{"formula": "TiZrO", "sg": "P3m1", "xc": "PBEsol", "density of electronic states g(E) within roughly 0.4 eV on either side of the Fermi level [states/eV per atom]": 0.458, "shear modulus (VRH average) [GPa]": 90.19, "Young's modulus (Voigt–Reuss–Hill average) [GPa]": 231.8, "c11 [GPa]": 311.8, "c12 [GPa]": 89.96, "c13 [GPa]": 124.4}
{"formula": "BeCdGe2P4", "sg": "I-4", "case": "Cu substituting for Cd, 1 in 5", "xc": "r2SCAN", "a [angstrom]": 5.399, "cell length c [angstrom]": 10.70, "average distance from the dopant site to its 4 nearest neighbors [angstrom]": 2.266, "relative variation of the volume per atom [%]": -1.947}
{"formula": "PtNiCu2", "sg": "P4mm, no. 99", "xc": "r2SCAN-L", "theoretical electronic band gap [eV]": 0.00}
{"formula": "Ca5MgGa2", "sg": "Fmmm, no. 69", "case": "cadmium substituting for calcium (14-fold site), 1 out of 20", "xc": "r2SCAN", "a [angstrom]": 11.45, "cell length b [angstrom]": 11.46, "cell length c [angstrom]": 15.21, "average distance from the dopant site to its 14 nearest neighbors [angstrom]": 3.494, "relative variation of the volume per atom [%]": -1.654}